Computed values

ScGeTe3 (P-31m)
functional: HSE06+D3(BJ)
average electron effective mass: 0.42 mₑ

TlInTi2O7 (C2)
functional: r²SCAN
average electron effective mass: 0.94 mₑ

InGaF6 (R-3)
functional: GGA-PBEsol
average electron effective mass: 0.50 mₑ

MgSn2S2Se (I4/mmm)
functional: MGGAC
average electron effective mass: 0.35 mₑ